| Formula | Space group | Case | Method | Work function φ [eV] |
|---|---|---|---|---|
| PbSi2Ge3 | Imm2 | (010) surface, 6.1 Å film | PBEsol | 4.8 |